DFT results

compound; system; functional; remark; infrared intensity per cell for polarization perpendicular to the surface [km/mol]
α-cristobalite SiO2(101) with 4.9 single silanols per nm²; band of the O-H stretch of hydrogen-bonded OH bonded to Hf and Si (one mode per cell) at the reacting site after the step O-Hf(C5H5)(OH)2* + H2O → O-Hf(OH)3* + CpH (earlier: HfCp(NMe2)3 binds at O-H and loses NMe2 as HNMe2, then H2O replaces the grafted group's NMe2 with OH, releasing HNMe2 (twice)), 1.6 nm² cell; DFT (PBEsol); "not checked against measurements; the product may have lower forms"; 230